gallium zinc oxide (amorphous, 2 Ga per 1 Zn), O atom (bonded to 2 Ga and 1 Zn; 3.99 Å from the defect) at an O vacancy with one H 3.5 Å away (charge -1; as H on metal; the missing O was bonded to 2 Ga and 1 Zn; the metals nearest to the vacant site are Ga at 1.3 Å, Ga at 1.8 Å, Zn at 2.1 Å, Ga at 3.2 Å and Ga at 3.5 Å) by LAK on r2SCAN geometries (remark: such values missed their lab check; a learned potential made the glass; metals trap two of the electrons) -> quadrupole coupling C_Q of ¹⁷O 4.70 MHz